Calculated properties

* am-In2O3, O atom (bonded to 4 In; 2.71 Å from the defect) at an O vacancy (charge +2; the missing O was bonded to 4 In; nearest metals In at 2.2 Å, In at 2.6 Å, In at 2.7 Å, In at 2.8 Å and In at 3.6 Å): r2SCAN (remark: not checked against measurements; a learned potential made the glass; includes a lasting rearrangement of the glass; without the cell's charged background, about 0.2 eV higher per unit of positive charge; with the core hole its sign may differ) initial-state O 1s binding-energy shift (relative to its element's mean in the defect-free film) 0.13 eV, initial-state O 1s binding-energy shift (relative to the same atom without the defect) 0.31 eV
* single In-for-Si substitution 1.6 Å under the mixed Ni–Si termination of NiSi(010), axes b < a < c: BEEF-vdW on rescaled rev-vdW-DF2 geometries (remark: the same calculation in rev-vdW-DF2 missed its lab check on pure metals; metastable, as a structure with a displaced host atom lies lower) substitution energy (In taken from gaseous InH3 minus 3/2 H2, Si returned to solid Si) -0.56 eV, segregation energy (from the like site 5.0 Å deep, negative if this site is favored) -0.02 eV
* AuAl2 [Fm-3m, no. 225], titanium diffusing by the vacancy mechanism, on Al's site, paired with a vacancy of Al: RPBE on r2SCAN geometries (remark: not checked against measurements) solute-vacancy binding energy (positive if they attract) 0.04 eV
* 4H-SiC, oxygen–titanium defect pair (O_C–Ti_Si), 4H polytype, charge +1, spin 1/2, on the hexagonal site of C and the quasi-cubic site of Si, about Cs symmetry, nucleus: Si with 4 C at 1.85 to 1.91 Å, 3.23 Å from the atom with the most spin, mean of 2 alike: r2SCAN on HSE06 geometries net spin on the atom (in its Voronoi cell) 0.008 electrons
* ruthenium impurity at a Σ13 (510)/[001] symmetric tilt grain boundary in face-centered cubic copper, substituting for Cu, 1.02 solute atoms per nm²: PBEsol (remark: the functionals differ on the solute's moment) magnetic moment of the Ru solute 0.00 μB
* alpha-quartz GeO2 [P3121], Hf on Ge's site next to Si on Ge's site, charge 0, C1 symmetry, local vibrational mode: the 5th highest of 9, in a phonon gap: r2SCAN share of the mode's kinetic energy (on the defect's Si) 0.33, share of the mode's kinetic energy (on an O 1.62 Å from the defect's Si) 0.23, share of the mode's kinetic energy (on an O 1.61 Å from the defect's Si) 0.10, share of the mode's kinetic energy (on an O 1.63 Å from the defect's Si) 0.09, share of the mode's kinetic energy (on an O 1.64 Å from the defect's Si) 0.09, share of the mode's kinetic energy (on a nearby Ge, the highest in share of 3 such) 0.07
* bare AlN (10-10) substrate, surface N atom (bonded to 3 Al, and to Ti of the adsorbate; 0.2 Å above the adsorbate-free surface's top heavy atom) beside the adsorbed product of the step Ti(NMe2)4 → Ti(NMe2)3* + NMe2*, coverage 1.08 per nm²: HSE06 ΔSCF on r2SCAN+rVV10 geometries (remark: its lab check passed, but had no case like this; the product may have lower forms) core-level N 1s binding energy (from the vacuum level of the adsorbate-free surface, calibrated to one measured line) 401.50 eV, core-level N 1s binding-energy shift (relative to the substrate's own line) 0.38 eV
* ZrCl4 on α-quartz SiO2(0001) with a surface F density of 9.7 nm⁻², coverage 0.70 per nm², intact: r2SCAN+rVV10 deformation energy of the surface 0.05 eV, deformation energy of the adsorbate 0.10 eV, interaction energy of the deformed adsorbate and surface -0.64 eV, nonlocal dispersion term of the adsorption energy -0.30 eV, zero-point energy change on adsorption 0.01 eV, highest harmonic wavenumber of the adsorbate 414 cm-1
* (110) surface of tantalum carrying 0.8 F per nm² on the terrace, etch step *TaF3 + *F → TaF4(g) (the Ta is an adatom, and takes F from the terrace), 1.23 nm² cell: rev-vdW-DF2//r2SCAN+rVV10 (remark: not checked against measurements; a higher saddle may lie on the way) reverse barrier (from the adsorbed products) 0.71 eV
* hydroxylated monoclinic HfO2(-111), with 2.3 terminal OH, 2.3 bridging OH and 2.3 H2O per nm², one impact of a neutral 50 eV Ar atom, incident along the normal, aimed at a point 0.1 Å from the highest Hf atom, on a line that passes 1.78 Å from O 1.0 Å below the top and 0.10 Å from Hf 2.1 Å below the top, slab at 0 K: r2SCAN molecular dynamics (remark: not checked against measurements; the pseudopotentials make the closest collision's repulsion too high; one trajectory, not a mean) exit angle of the reflected Ar (from the normal) 10 degrees, scattering angle of the reflected Ar (from its incident direction) 170 degrees
* all-amorphous HfO2-on-In2O3 stack, In atom (bonded to 5 O at 2.03 to 2.50 Å; 2.4 Å from the defect's centre; 3.1 Å into the amorphous In2O3 from the interface) at an O vacancy (charge 0; 1.3 Å into the amorphous In2O3 from the interface) in a stack: HSE06 ΔSCF (remark: atoms' shifts narrowly missed their lab check; one small model of the interface) core-level In 3d binding-energy shift (relative to the same atom without the defect) -0.02 eV
* the reaction SiHCl3* → SiCl3* + H* on Co/Si-terminated CoSi(100) precovered with 2.6 acac per nm², 1.56 nm² cell, acac: acetylacetonate: optB88-vdW//rev-vdW-DF2 (remark: the same calculation in rev-vdW-DF2 missed its lab check on clean surfaces' barriers; a lower path may have been missed; DFT didn't follow the whole path) activation barrier from the adsorbed reactant 0.94 eV, energy of the transition state relative to the gas-phase reactant 0.25 eV